At the rev-vdW-DF2 level, ordered TiSi0.5Ge0.5 (#47) (-0.5% equibiaxial strain in (001)) shows a density of states within about 0.2 eV of the Fermi energy of 0.599 states/eV per atom, a ΔE vs. the undeformed cell of 0.515 meV per atom and a mean biaxial stress (tension positive) of -1.142 GPa.
At the PET-OMAD-S (machine-learned potential) level, Ga2Al2PAs3 (#115) shows a V/N of 22.2 Å³ per atom.
According to DFT (PBE), ordered Na0.75Li0.25I (#215) has an effective mass of electrons of 0.36 m0.
At the DFT (PBE) level, CaGa2 (#191) (P6/mmm symmetry prior to optimization) shows a DOS(EF) of 0.423 states/eV per atom and an average vF of 7.272 10⁵ m/s.